DFT results

## W(110) (Pm-3n)/hexagonal Ti₅Si₃(10-10) stack
r²SCAN+rVV10 results
work of separation: 5.28 J/m²
shortest distance across: 2.62 Å
contact potential: 1.07 eV